Relaxed structures from a DFT study of an adatom of F on free-standing monolayer 2H-WTe2

They can include metastable forms and reference structures, such as a clean host or a free molecule. Learned potentials proposed many of the starting structures, and made any amorphous part.

A slab (FTe72W36, charge +1), relaxed in HSE06:
109
Lattice="21.1208 0 0 -10.5604 18.2912 0 0 0 20" pbc="T T F"
Te 0.01 2.059 7.441
Te 17.59 2.059 7.44
Te 7.02 14.202 7.439
Te 10.58 14.202 7.439
Te -8.772 17.27 7.441
Te 5.25 17.27 7.44
Te 7.042 2.034 7.472
Te 10.558 2.034 7.472
Te 1.766 5.09 7.469
Te 5.282 5.081 7.472
Te 12.318 5.082 7.472
Te 15.834 5.091 7.469
Te -3.519 8.132 7.471
Te -0.002 8.131 7.471
Te 7.04 8.126 7.472
Te 10.56 8.126 7.472
Te -5.277 11.178 7.471
Te 1.756 11.177 7.471
Te 5.274 11.166 7.468
Te 12.327 11.167 7.469
Te -3.519 14.224 7.471
Te -0.002 14.224 7.471
Te -5.269 17.275 7.469
Te 1.747 17.275 7.469
Te 3.517 2.031 7.638
Te 14.083 2.031 7.638
Te -1.76 5.072 7.642
Te 8.8 5.081 7.615
Te 3.519 8.129 7.62
Te 14.082 8.13 7.62
Te -1.76 11.178 7.618
Te 8.8 11.18 7.638
Te -7.047 14.23 7.641
Te 3.526 14.23 7.641
Te -1.76 17.274 7.62
Te 8.8 17.274 7.706
W 0.238 0.137 9.315
W 6.942 0.059 9.318
W 10.659 0.059 9.318
W 17.361 0.137 9.313
W 8.8 2.937 9.318
W 19.36 2.881 9.318
W 1.634 3.121 9.319
W 5.387 3.11 9.318
W 12.213 3.11 9.318
W 15.967 3.121 9.319
W 3.522 5.982 9.318
W 14.079 5.982 9.318
W 0.114 6.16 9.318
W 6.943 6.152 9.317
W 10.657 6.152 9.317
W 17.486 6.161 9.318
W -1.76 9.03 9.318
W 8.8 9.021 9.318
W -5.178 9.204 9.318
W 1.658 9.204 9.318
W 5.38 9.201 9.318
W 12.22 9.201 9.318
W 3.522 12.062 9.318
W 14.079 12.062 9.318
W -3.619 12.251 9.318
W 0.099 12.251 9.318
W 6.913 12.266 9.318
W 10.687 12.266 9.318
W 8.8 14.965 9.311
W -1.76 15.125 9.318
W -5.168 15.31 9.318
W 1.647 15.31 9.318
W 5.423 15.324 9.317
W 12.176 15.325 9.317
W -7.04 18.145 9.319
W 3.519 18.145 9.319
Te 8.799 17.272 10.627
Te 3.52 2.032 11
Te 14.08 2.032 11
Te -1.76 5.073 10.995
Te 8.8 5.081 11.02
Te 3.519 8.13 11.016
Te 14.082 8.13 11.016
Te -1.76 11.178 11.017
Te 8.8 11.177 10.999
Te -7.047 14.23 10.995
Te 3.526 14.229 10.994
Te -1.76 17.274 11.016
Te 7.042 2.034 11.164
Te 10.558 2.034 11.164
Te 0.009 2.063 11.195
Te 17.59 2.063 11.195
Te 1.766 5.092 11.168
Te 5.283 5.082 11.164
Te 12.318 5.082 11.164
Te 15.834 5.092 11.168
Te -3.518 8.132 11.165
Te -0.002 8.132 11.165
Te 7.04 8.126 11.163
Te 10.56 8.126 11.163
Te -5.277 11.178 11.165
Te 1.756 11.177 11.164
Te 5.273 11.166 11.168
Te 12.327 11.166 11.168
Te -3.518 14.224 11.165
Te -0.002 14.223 11.165
Te 7.018 14.201 11.193
Te 10.582 14.201 11.193
Te -8.768 17.267 11.195
Te -5.267 17.274 11.168
Te 1.746 17.274 11.168
Te 5.247 17.267 11.193
F 8.798 17.269 12.561

A slab (FTe72W36, net moment 1 μB), relaxed in HSE06:
109
Lattice="21.1208 0 0 -10.5604 18.2912 0 0 0 20" pbc="T T F"
Te -8.735 17.255 7.43
Te 5.216 17.255 7.43
Te 7.044 2.032 7.503
Te 10.557 2.032 7.503
Te -0.004 2.072 7.509
Te 17.605 2.072 7.509
Te 1.768 5.086 7.511
Te 5.282 5.079 7.506
Te 12.32 5.079 7.506
Te 15.833 5.086 7.511
Te -3.523 8.132 7.512
Te 0.004 8.132 7.512
Te 7.042 8.129 7.504
Te 10.56 8.129 7.504
Te -5.275 11.175 7.498
Te 1.756 11.175 7.498
Te 5.275 11.17 7.496
Te 12.326 11.17 7.496
Te -3.514 14.214 7.497
Te -0.005 14.214 7.497
Te 7.02 14.217 7.466
Te 10.582 14.217 7.466
Te -5.25 17.265 7.493
Te 1.731 17.266 7.493
Te 3.527 2.01 7.619
Te 14.075 2.01 7.619
Te -1.76 5.115 7.574
Te 8.801 5.081 7.598
Te 3.524 8.133 7.598
Te 14.077 8.133 7.598
Te -1.76 11.176 7.596
Te 8.801 11.194 7.631
Te -7.044 14.228 7.634
Te 3.524 14.228 7.634
Te -1.76 17.264 7.6
Te 8.801 17.311 7.728
W 6.983 0.034 9.331
W 10.618 0.034 9.331
W 0.315 0.076 9.331
W 17.286 0.076 9.331
W 8.801 2.975 9.331
W -1.76 3.056 9.335
W 1.7 3.093 9.335
W 5.355 3.083 9.332
W 12.246 3.083 9.332
W 15.901 3.093 9.335
W 3.529 6.034 9.333
W 14.073 6.034 9.333
W 0.052 6.132 9.334
W 6.978 6.134 9.332
W 10.623 6.135 9.332
W 17.55 6.132 9.334
W -1.76 9.08 9.333
W 8.801 9.062 9.332
W -5.223 9.188 9.332
W 1.704 9.188 9.332
W 5.349 9.186 9.333
W 12.253 9.186 9.333
W 3.52 12.088 9.332
W 14.082 12.088 9.332
W -3.584 12.227 9.331
W 0.064 12.227 9.331
W 6.934 12.262 9.332
W 10.668 12.262 9.332
W 8.801 15.001 9.323
W -1.76 15.151 9.331
W -5.182 15.288 9.331
W 1.663 15.288 9.331
W 5.391 15.322 9.33
W 12.21 15.322 9.33
W -7.021 18.152 9.331
W 3.502 18.152 9.331
Te 8.801 17.324 10.628
Te 3.53 2.009 11.047
Te 14.071 2.009 11.047
Te 8.801 11.193 11.035
Te -7.044 14.228 11.028
Te 3.524 14.228 11.028
Te -1.76 5.116 11.095
Te 8.801 5.08 11.065
Te 3.524 8.133 11.068
Te 14.077 8.133 11.068
Te -1.76 11.177 11.067
Te -1.76 17.264 11.061
Te 7.045 2.031 11.159
Te 10.556 2.031 11.159
Te -0.002 2.077 11.162
Te 17.603 2.077 11.162
Te 1.769 5.088 11.157
Te 5.282 5.079 11.159
Te 12.319 5.079 11.159
Te 15.833 5.088 11.157
Te -3.523 8.133 11.154
Te 0.004 8.133 11.154
Te 7.042 8.129 11.161
Te 10.559 8.129 11.161
Te -5.275 11.176 11.165
Te 1.756 11.176 11.165
Te 5.274 11.171 11.169
Te 12.327 11.171 11.169
Te -3.514 14.215 11.165
Te -0.005 14.215 11.165
Te 7.019 14.219 11.192
Te 10.582 14.219 11.192
Te -8.728 17.252 11.231
Te -5.249 17.265 11.169
Te 1.729 17.265 11.169
Te 5.208 17.252 11.231
F 8.801 17.271 12.57

A slab (FTe72W36, charge -1), relaxed in HSE06:
109
Lattice="21.1208 0 0 -10.5604 18.2912 0 0 0 20" pbc="T T F"
Te -0.012 2.021 7.401
Te 3.521 2.02 7.382
Te 7.04 2.024 7.392
Te 10.561 2.024 7.393
Te 14.08 2.02 7.383
Te 17.612 2.021 7.402
Te -1.76 5.063 7.405
Te 1.753 5.08 7.384
Te 5.277 5.075 7.39
Te 8.801 5.074 7.389
Te 12.324 5.075 7.39
Te 15.848 5.081 7.386
Te -3.516 8.123 7.396
Te -0.004 8.123 7.397
Te 3.517 8.127 7.39
Te 7.038 8.126 7.391
Te 10.563 8.126 7.391
Te 14.085 8.127 7.39
Te -5.277 11.175 7.397
Te -1.759 11.174 7.397
Te 1.758 11.175 7.397
Te 5.278 11.176 7.393
Te 8.801 11.177 7.388
Te 12.324 11.176 7.392
Te -7.039 14.226 7.394
Te -3.519 14.222 7.398
Te 0 14.222 7.399
Te 3.52 14.227 7.395
Te 7.034 14.226 7.385
Te 10.568 14.226 7.385
Te -8.812 17.278 7.407
Te -5.283 17.268 7.396
Te -1.759 17.268 7.395
Te 1.764 17.268 7.397
Te 5.292 17.278 7.409
Te 8.8 17.283 7.4
W 17.618 0.004 9.215
W 21.104 0.003 9.214
W 1.76 3.042 9.169
W 5.276 3.04 9.182
W 8.8 3.043 9.186
W 12.325 3.04 9.183
W 15.841 3.042 9.17
W 19.361 3.029 9.214
W -3.518 6.093 9.191
W -0.001 6.093 9.191
W 3.515 6.093 9.182
W 7.041 6.092 9.183
W 10.56 6.091 9.183
W 14.085 6.094 9.183
W -5.278 9.141 9.189
W -1.76 9.144 9.193
W 1.759 9.141 9.189
W 5.277 9.141 9.186
W 8.8 9.143 9.183
W 12.324 9.142 9.186
W -7.038 12.193 9.189
W -3.517 12.19 9.193
W -0.001 12.189 9.193
W 3.519 12.193 9.189
W 7.041 12.193 9.182
W 10.561 12.193 9.182
W -8.797 15.237 9.19
W -5.28 15.237 9.193
W -1.76 15.239 9.193
W 1.761 15.237 9.193
W 5.278 15.237 9.191
W 8.801 15.241 9.17
W -7.039 18.288 9.19
W -3.519 18.284 9.189
W 0 18.283 9.189
W 3.519 18.288 9.191
Te 0.002 2.029 11.02
Te 3.506 2.032 10.978
Te 7.036 2.029 10.98
Te 10.565 2.029 10.98
Te 14.095 2.032 10.98
Te 17.599 2.029 11.021
Te -1.76 5.071 10.993
Te 1.756 5.062 10.976
Te 5.276 5.074 10.974
Te 8.8 5.076 10.98
Te 12.325 5.075 10.975
Te 15.845 5.063 10.977
Te -3.52 8.122 10.986
Te 0.001 8.122 10.986
Te 3.519 8.121 10.982
Te 7.04 8.125 10.978
Te 10.561 8.125 10.978
Te 14.082 8.121 10.982
Te -5.281 11.173 10.985
Te -1.759 11.173 10.99
Te 1.762 11.173 10.985
Te 5.284 11.177 10.98
Te 8.801 11.178 10.977
Te 12.318 11.177 10.98
Te -7.042 14.224 10.988
Te -3.52 14.222 10.988
Te 0.001 14.222 10.988
Te 3.523 14.223 10.989
Te 7.051 14.232 10.977
Te 10.551 14.232 10.977
Te -8.804 17.273 10.99
Te -5.282 17.272 10.986
Te -1.76 17.272 10.987
Te 1.763 17.272 10.987
Te 5.285 17.273 10.99
Te 8.801 17.268 11.023
F 19.361 1.013 12.618

A slab (FTe72W36, charge +1), relaxed in rev-vdW-DF2:
109
Lattice="21.2486 0 0 -10.6243 18.4018 0 0 0 20" pbc="T T F"
Te 7.083 2.047 7.443
Te 10.619 2.046 7.442
Te 0.009 2.075 7.4
Te 17.694 2.074 7.402
Te 1.776 5.122 7.437
Te 5.312 5.114 7.443
Te 12.389 5.112 7.443
Te 15.925 5.12 7.437
Te -3.545 8.181 7.441
Te -0.005 8.181 7.441
Te 7.08 8.176 7.442
Te 10.62 8.176 7.443
Te -5.314 11.245 7.442
Te 1.764 11.245 7.442
Te 5.305 11.234 7.438
Te 12.395 11.234 7.436
Te -3.543 14.31 7.441
Te -0.006 14.31 7.441
Te 7.058 14.289 7.4
Te 10.641 14.289 7.403
Te -8.824 17.374 7.401
Te -5.303 17.382 7.437
Te 1.755 17.382 7.438
Te 5.278 17.373 7.4
Te 3.536 2.044 7.591
Te 14.166 2.042 7.59
Te -1.774 5.104 7.595
Te 8.85 5.112 7.566
Te 3.537 8.18 7.571
Te 14.162 8.178 7.571
Te -1.775 11.245 7.569
Te 8.85 11.249 7.59
Te -7.093 14.316 7.595
Te 3.544 14.316 7.596
Te -1.774 17.379 7.571
Te 8.851 17.38 7.664
W 0.237 0.139 9.29
W 6.996 0.051 9.302
W 10.705 0.052 9.302
W 17.464 0.135 9.291
W 19.476 2.91 9.298
W 8.852 2.973 9.302
W 1.651 3.132 9.301
W 5.404 3.122 9.302
W 12.298 3.12 9.302
W 16.049 3.131 9.301
W 3.54 6.036 9.302
W 14.161 6.034 9.302
W 0.102 6.189 9.302
W 6.999 6.182 9.302
W 10.702 6.18 9.302
W 17.598 6.189 9.301
W -1.775 9.102 9.302
W 8.849 9.093 9.302
W 5.396 9.248 9.302
W 12.305 9.25 9.302
W -5.229 9.25 9.302
W 1.68 9.251 9.302
W 3.542 12.149 9.302
W 14.157 12.149 9.301
W -3.63 12.317 9.302
W 0.081 12.317 9.302
W 6.966 12.338 9.301
W 10.735 12.335 9.301
W 8.847 15.059 9.291
W -1.774 15.235 9.302
W -5.215 15.398 9.302
W 1.666 15.397 9.302
W 5.445 15.413 9.298
W 12.257 15.414 9.298
W -7.088 18.269 9.301
W 3.543 18.268 9.301
Te 8.851 17.38 10.62
Te 3.537 2.044 11.013
Te 14.165 2.043 11.014
Te -1.774 5.102 11.006
Te 8.85 5.112 11.038
Te 3.537 8.18 11.034
Te 14.162 8.178 11.033
Te -1.775 11.245 11.034
Te 8.85 11.248 11.014
Te -7.095 14.317 11.006
Te 3.546 14.317 11.006
Te -1.774 17.379 11.034
Te 7.083 2.046 11.161
Te 10.619 2.046 11.162
Te 0.006 2.075 11.195
Te 17.696 2.073 11.193
Te 1.775 5.121 11.167
Te 5.312 5.114 11.161
Te 12.389 5.112 11.161
Te 15.926 5.12 11.167
Te -3.545 8.18 11.162
Te -0.005 8.18 11.162
Te 7.08 8.176 11.162
Te 10.62 8.176 11.161
Te -5.314 11.245 11.162
Te 1.764 11.245 11.162
Te 5.304 11.235 11.166
Te 12.395 11.235 11.167
Te -3.544 14.31 11.162
Te -0.005 14.31 11.163
Te 7.057 14.291 11.195
Te 10.642 14.291 11.192
Te -8.826 17.373 11.194
Te -5.303 17.381 11.167
Te 1.756 17.381 11.166
Te 5.279 17.371 11.195
F 8.844 17.378 12.6

A slab (FTe72W36, net moment 1 μB), relaxed in rev-vdW-DF2:
109
Lattice="21.2486 0 0 -10.6243 18.4018 0 0 0 20" pbc="T T F"
Te -0.009 2.038 7.394
Te 3.545 2.033 7.371
Te 7.086 2.036 7.382
Te 10.621 2.036 7.382
Te 14.162 2.034 7.371
Te 17.716 2.038 7.394
Te -1.771 5.098 7.389
Te 1.767 5.116 7.37
Te 5.309 5.106 7.387
Te 8.853 5.105 7.38
Te 12.398 5.106 7.386
Te 15.94 5.116 7.37
Te -3.538 8.171 7.394
Te -0.004 8.171 7.395
Te 3.54 8.179 7.382
Te 7.082 8.174 7.381
Te 10.625 8.174 7.381
Te 14.167 8.179 7.381
Te -5.31 11.242 7.389
Te -1.771 11.243 7.388
Te 1.769 11.242 7.389
Te 5.308 11.24 7.38
Te 8.853 11.245 7.385
Te 12.399 11.24 7.38
Te -7.083 14.312 7.392
Te -3.539 14.306 7.388
Te -0.002 14.306 7.388
Te 3.542 14.313 7.392
Te 7.076 14.31 7.371
Te 10.631 14.31 7.371
Te -8.862 17.381 7.387
Te -5.316 17.373 7.391
Te -1.771 17.372 7.388
Te 1.775 17.373 7.391
Te 5.322 17.382 7.388
Te 8.854 17.391 7.396
W 0 0.002 9.223
W 17.71 0.003 9.223
W 1.777 3.068 9.175
W 5.312 3.051 9.194
W 8.853 3.063 9.2
W 12.395 3.051 9.194
W 15.93 3.069 9.175
W 19.478 3.058 9.223
W -0.002 6.117 9.204
W 3.531 6.135 9.195
W 7.085 6.13 9.197
W 10.622 6.13 9.197
W 14.176 6.135 9.195
W 17.709 6.118 9.204
W -1.771 9.206 9.207
W 1.773 9.195 9.203
W 5.313 9.197 9.199
W 8.854 9.196 9.196
W 12.394 9.197 9.199
W 15.934 9.195 9.203
W -3.539 12.263 9.207
W -0.002 12.263 9.207
W 3.543 12.263 9.202
W 7.074 12.269 9.193
W 10.634 12.269 9.193
W 14.164 12.262 9.201
W -5.305 15.327 9.205
W -1.771 15.33 9.206
W 1.764 15.327 9.205
W 5.32 15.34 9.201
W 8.854 15.327 9.177
W 12.387 15.34 9.201
W -7.094 18.399 9.202
W -3.541 18.398 9.202
W 0 18.397 9.202
W 3.552 18.4 9.202
Te 0.001 2.043 11.046
Te 3.527 2.045 11.01
Te 7.081 2.041 11.016
Te 10.627 2.041 11.016
Te 14.181 2.045 11.01
Te 17.706 2.043 11.046
Te -1.771 5.103 11.033
Te 1.769 5.093 11.013
Te 5.308 5.104 11.004
Te 8.853 5.108 11.015
Te 12.4 5.104 11.004
Te 15.938 5.093 11.013
Te -3.542 8.168 11.016
Te 0 8.168 11.016
Te 3.543 8.171 11.017
Te 7.084 8.174 11.013
Te 10.623 8.174 11.013
Te 14.164 8.172 11.017
Te -5.315 11.24 11.019
Te -1.771 11.243 11.027
Te 1.773 11.24 11.019
Te 5.315 11.243 11.017
Te 8.854 11.248 11.003
Te 12.392 11.242 11.016
Te -7.088 14.311 11.014
Te -3.54 14.307 11.025
Te -0.001 14.307 11.025
Te 3.547 14.311 11.014
Te 7.095 14.319 11.01
Te 10.614 14.319 11.01
Te -8.857 17.377 11.032
Te -5.317 17.378 11.015
Te -1.771 17.377 11.019
Te 1.776 17.378 11.016
Te 5.317 17.378 11.032
Te 8.855 17.378 11.043
F 19.477 1.036 12.63

A slab (FTe72W36, charge -1), relaxed in rev-vdW-DF2:
109
Lattice="21.2486 0 0 -10.6243 18.4018 0 0 0 20" pbc="T T F"
Te 3.534 2.049 7.348
Te 17.714 2.049 7.347
Te 8.846 11.249 7.348
Te 12.402 11.249 7.347
Te -5.312 17.372 7.346
Te 5.312 17.371 7.346
Te 0 2.032 7.367
Te 7.079 2.043 7.353
Te 10.624 2.042 7.353
Te 14.169 2.043 7.354
Te -1.766 5.11 7.36
Te 1.767 5.11 7.359
Te 5.308 5.114 7.355
Te 8.851 5.113 7.355
Te 12.397 5.113 7.354
Te 15.941 5.114 7.354
Te -3.539 8.18 7.359
Te 0 8.179 7.361
Te 3.539 8.18 7.361
Te 7.079 8.181 7.355
Te 10.624 8.183 7.353
Te 14.17 8.181 7.356
Te -1.77 11.245 7.362
Te 1.77 11.245 7.362
Te -5.311 11.25 7.358
Te 5.311 11.25 7.359
Te -7.094 14.319 7.369
Te -3.545 14.31 7.359
Te 0 14.31 7.359
Te 3.545 14.31 7.36
Te 7.094 14.319 7.368
Te 10.625 14.324 7.361
Te -8.863 17.374 7.36
Te -1.771 17.375 7.356
Te 1.771 17.375 7.355
Te 8.864 17.374 7.363
W 17.707 -0.001 9.151
W -1.77 3.066 9.173
W 1.769 3.068 9.173
W 5.307 3.067 9.165
W 8.853 3.065 9.166
W 12.395 3.067 9.166
W 15.943 3.067 9.165
W -3.539 6.135 9.172
W 0.001 6.137 9.176
W 3.539 6.134 9.172
W 7.079 6.136 9.169
W 10.625 6.136 9.166
W 14.169 6.134 9.168
W -5.309 9.204 9.172
W -1.769 9.201 9.176
W 1.769 9.202 9.177
W 5.311 9.204 9.172
W 8.852 9.205 9.165
W 12.396 9.206 9.165
W -7.082 12.267 9.173
W -3.541 12.267 9.175
W 0.001 12.268 9.176
W 3.54 12.266 9.176
W 7.081 12.268 9.173
W 10.625 12.27 9.151
W -5.311 15.335 9.172
W -1.771 15.331 9.172
W 1.771 15.332 9.172
W 5.313 15.335 9.173
W 8.87 15.343 9.193
W 12.378 15.345 9.193
W -7.084 18.399 9.151
W -3.546 18.398 9.164
W 0.001 18.4 9.168
W 3.545 18.396 9.164
W 10.626 18.385 9.193
Te 0 2.037 10.993
Te 3.537 2.03 10.978
Te 7.078 2.042 10.977
Te 10.624 2.044 10.981
Te 14.17 2.042 10.976
Te 17.712 2.031 10.979
Te -1.77 5.108 10.988
Te 1.77 5.108 10.989
Te 5.31 5.107 10.983
Te 8.853 5.112 10.98
Te 12.396 5.112 10.98
Te 15.938 5.107 10.983
Te -3.543 8.178 10.988
Te 0 8.178 10.992
Te 3.543 8.178 10.987
Te 7.086 8.182 10.983
Te 10.625 8.184 10.978
Te 14.163 8.182 10.981
Te -5.315 11.248 10.989
Te -1.771 11.246 10.991
Te 1.771 11.246 10.992
Te 5.315 11.248 10.99
Te 8.864 11.257 10.978
Te 12.386 11.256 10.979
Te -7.089 14.316 10.99
Te -3.545 14.314 10.988
Te 0 14.314 10.988
Te 3.545 14.314 10.988
Te 7.09 14.317 10.992
Te 10.625 14.312 11.021
Te -8.854 17.379 11.022
Te -5.327 17.383 10.979
Te -1.775 17.38 10.981
Te 1.775 17.38 10.982
Te 5.327 17.383 10.98
Te 8.854 17.38 11.019
F 10.621 16.356 12.654
